Simulation summary

[DFT (LDA)] RuCrCoGa (space group F-43m): magnetic moment = 0.51 μB/atom
[DFT-r2SCAN] tetragonal Ir3FeTa4 (space group I4/mmm), with the lattice vectors of Hf4FeIr3: magnetic moment = 0.27 μB/atom
[DFT (LDA)] cubic CrSrF6 (space group Fm-3m): magnetic moment = 0.25 μB/atom
[MVS] FeCo2Ga3 (space group P4/mmm), +3% biaxial strain in the (001) plane, other dimensions held (remark: doubtful: the cells may be in different spin or electronic states, so their differences needn't come from the stated change): magnetic moment = 0.54 μB/atom
[PBEsol+U] orthorhombic VTiO4 (space group Pmc21): magnetic moment = 0.17 μB/atom
[DFT-PBEsol] cubic VCo (space group Pm-3m), uniaxially strained by +1% along [110], zero transverse strain: magnetic moment = 0.92 μB/atom
[DFT-PBEsol] rhombohedral CuPtCo3 (space group R3m), P = 7.5 GPa: magnetic moment = 1.05 μB/atom
[DFT-HSE06] NbCo4B2 (space group Cmmm), spins ferromagnetic: magnetic moment = 0.90 μB/atom
[DFT-r2SCAN] monoclinic NiCo4Pt3 (space group Pm): magnetic moment = 1.20 μB/atom
[DFT-HSE06] rhombohedral GdKO2 (space group R-3m): magnetic moment = 1.75 μB/atom
[DFT-r2SCAN] cubic GaFe3 (space group Pm-3n): magnetic moment = 1.87 μB/atom
[DFT-PBEsol] cubic Ni7Ir (space group Fm-3m): magnetic moment = 0.53 μB/atom
[DFT (LDA)] Y2CoNi4Si3 (space group P-4m2), +2% uniaxial strain along [100]: magnetic moment = 0.18 μB/atom
[DFT-PBEsol] tetragonal NiPt6Fe (space group P4/mmm), (001) biaxial strain, ε∥ = +4.5%, ε⊥ = 0: magnetic moment = 0.20 μB/atom
[DFT (LDA)] tetragonal Ni2PtCoMn2 (space group P4mm): magnetic moment = 1.19 μB/atom
[rMS-RPBEl] CoIrNi2Cu2 (space group C2/m), on the lattice of CoIrPt2Cu2: magnetic moment = 0.56 μB/atom
[DFT-r2SCAN] Ba2RuFeO6 (space group I4/mmm): magnetic moment = 0.80 μB/atom
[DFT-PBEsol] cubic Fe7Zr4Ge6 (space group Im-3m), (001) plane strained biaxially by +3% (remark: doubtful): magnetic moment = 0.31 μB/atom
[DFT (LDA)] tetragonal NiVBaAs2 (space group I-4m2), magnetic ordering: UUD: magnetic moment = 0.06 μB/atom
[DFT-HSE06] Y2MnZrS6 (space group R3), spins 120° spiral: magnetic moment = 0.00 μB/atom
[r²SCAN-L] TiCoCu (space group I4mm), +0.8% biaxial strain in the (001) plane: magnetic moment = 0.17 μB/atom
[DFT-r2SCAN] rhombohedral AuMnF6 (space group R-3): magnetic moment = 0.50 μB/atom
[DFT-r2SCAN] rutile molybdenum dioxide (space group P42/mnm), (110) plane strained biaxially by -0.75%: magnetic moment = 0.67 μB/atom
[DFT (LDA)] tetragonal PbU (space group I41/amd): magnetic moment = 1.28 μB/atom
[BEEF-vdW] trigonal Cr4SrBaO8 (space group P-31m): magnetic moment = 0.86 μB/atom
[HSE12s] Mg2Cu3Si-type Co3Mn2Ge: magnetic moment = 2.52 μB/atom
[optB88-vdW] La2CrCo3P4 (space group P-4m2): magnetic moment = 0.23 μB/atom
[DFT-PBEsol] RuCuZn2 (space group Pm-3m): magnetic moment = 0.04 μB/atom
[DFT-r2SCAN] hexagonal CrS (chromium(II) sulfide) (space group P63/mmc) (remark: not the ground state): magnetic moment = 1.99 μB/atom
[DFT-r2SCAN] tetragonal Ru2DySi2 (space group I4/mmm): magnetic moment = 0.96 μB/atom
[rev-vdW-DF2] trigonal VZr3S2Se6 (space group P3m1): magnetic moment = 0.09 μB/atom
[DFT-r2SCAN] orthorhombic CuPr2N3 (space group Immm): magnetic moment = 0.57 μB/atom